Simulation summary

crystal  symmetry  system  functional  remark  result
Ge2Po3O10  P-1  -  r²SCAN  -  electronic contribution to the dielectric constant from r2SCAN 5.20
V₂Bi₂₄O₄₁  P222  -  r²SCAN  -  total magnetic moment per atom 0.00 μ_B/atom
ZnGa2SnAs4  I-4  (100) surface  r²SCAN  -  surface energy γ 0.87 J/m^2
potassium cuprate(III) (KCuO₂)  Pmmm  -  r2SCAN+U  -  theoretical energy band gap 1.09 eV
AcTeS  P2₁/c  temperature: 300  Boltzmann equation in PET-MAD, on a structure that the potential relaxed and DFT didn't  -  average lattice thermal conductivity at 300 K from the Boltzmann transport equation with a machine-learned potential 1.75 W m-1 K-1; MLIP-BTE lattice thermal conductivity κ_L in the best-conducting direction at 300 K 2.06 W m-1 K-1; κ_L along the lowest-κ direction at 300 K (MLIP, BTE) 1.44 W m-1 K-1; highest-to-lowest directional ratio of lattice thermal conductivity κ_l at 300 K obtained by solving the BTE with a machine learning potential (MLP) 1.43; average isotopically pure lattice thermal conductivity at 300 K (BTE, machine-learning potential) 1.76 W m-1 K-1; average fractional linewidth Γ/ω at T = 300 K from the phonon BTE with an ML potential 2.34 %
ordered NiIn₀.₅Ga₀.₅  Pmm2  spin polarisation off  r²SCAN  -  formation energy from the elements -0.30 eV per atom
Bi₂NbRb₇Sb₂  Imma  -  Boltzmann equation in r2SCAN+rVV10  -  coherence fraction κ_C/(κ_P + κ_C) at 300 K in vdW-corrected r2SCAN 20 %; lattice thermal conductivity anisotropy ratio κ_max/κ_min at 300 K (BTE, r2SCAN) 1.68; smallest eigenvalue of the κ_L tensor at 300 K (r2SCAN-BTE) 0.32 W m-1 K-1; mean relative phonon linewidth at 300 K (dispersion-corrected r2SCAN) 3.5 %; lattice thermal conductivity (κ_xx + κ_yy + κ_zz)/3 at 300 K (r2SCAN, BTE) 0.41 W m-1 K-1
B₉C₇N₈  R3m  -  r²SCAN  the magnetic order is undecided  total magnetic moment per atom 0.02 μ_B/atom